| compound | space group | case | functional | remark | result |
|---|---|---|---|---|---|
| MgLa2Y | No. 119 | (100) facet, 12.3 Å film | vdW-DF-cx | doubtful: it includes the strain energy of another functional's geometry | E_surf 1.08 J/m² |
| Ba3CaMg4Bi8 | No. 107 | - | HSE06 hybrid DFT | doubtful: so small a gap may close between the k-points | computed energy band gap 0.07 eV |
| BaCoSi2 | No. 59 | substitutional Sr impurity at the Ba site, 1 in 8 | optB88-vdW | doubtful: it includes the strain energy of another functional's geometry | ΔE_sub 0.04 eV |
| TiIr6Rh | No. 225 | substitutional Co impurity at the Rh site, 1 in 4 | DFT (PBEsol) | doubtful | ΔE_sub 0.33 eV |
| Pt5Sn | C2/m | (100) surface, 16.7 Å film | optPBE-vdW | - | work function φ 5.31 eV |
| Sc4P3Se | No. 221 | - | DFT (PBEsol) | - | highest Gamma-point phonon wavenumber of the calculated cell 321.6 cm-1; ν (Hill average) 0.230; polycrystalline P-wave velocity 6.992 km s⁻¹; S-wave velocity of the polycrystalline material 4.139 km s⁻¹; Debye temperature from elastic constants 517.1 K |
| beta-As2Te3 | No. 166 | substitutional Pd impurity at the Te site (3-fold site), 1 in 21 | HSE06 hybrid DFT | doubtful: it includes the strain energy of another functional's geometry | ΔE_sub -0.11 eV |
| RuCu3O6 | R-3 | Os substituting for Ru (site 2 of 2), 1 in 4 | r²SCAN+rVV10 | doubtful: the cells may be in different spin or electronic states, so their differences needn't come from the stated change | electronic DOS in a window of about ±0.4 eV centered on the Fermi energy 0.340 states/eV per atom; spin polarization near EF 31.21 %; total spin magnetic moment of the cell 4.008 μB; maximum atom-resolved spin moment 1.388 μB |